Simulation summary

RhPt2Ni2Al5 (110) in P4/mmm (6.2 Å film) was studied in hybrid DFT (HSE06), where its calculated bandgap equals 0.00 eV. Within hybrid DFT (HSE06), MoAlO4 in Cmmm is found to have a calculated bandgap of 0.00 eV.